Crystal, Space group, Case, Theory, Strain energy [meV/atom], Axial stress under uniaxial loading (tensile positive) [GPa]
MnCoNi2, "Pmmm, #47", under uniaxial strain of +1% in the [001] direction, MEAM (force field), 0.650, 1.806